crystal & space group & case & functional & remark & result \\
\hline
MgPd2Ag6 & C2/m & (100) surface, 11.5 Å film & r2SCAN+rVV10 & - & electron work function 4.19 eV \\
NiSi2 & Fm-3m & Ta substituting for Ni, 1 in 8 & GGA-PBEsol & - & ΔE_sub 3.01 eV \\
BaCuSn & P4/nmm & - & DFT-LDA & doubtful: it includes the strain energy of another functional's geometry & formation energy -0.39 eV per atom \\
Ca3Sc2HfAs6 & C2/m & - & r2SCAN+SOC & doubtful: it includes the strain energy of another functional's geometry & formation energy -1.36 eV per atom \\
Al3GaSb2As2 & Amm2 & - & GGA-PBEsol & doubtful: two programs disagree under PBEsol & Debye characteristic temperature from elastic data 241.4 K \\
CdAs2 & P41212 & (001) surface, 20.6 Å film & GGA-PBEsol & - & E_surf 0.34 J/m^2 \\
CdSiSb2 & - & (110)-oriented slab, around 9 Å in thickness, indices relative to the ordered structure's axes, outermost Sb exchanged for As & r2SCAN meta-GGA & - & ionization energy 5.05 eV \\
Hf2Zr4Sn2Ge & Amm2 & - & r2SCAN meta-GGA & - & formation energy -0.65 eV per atom \\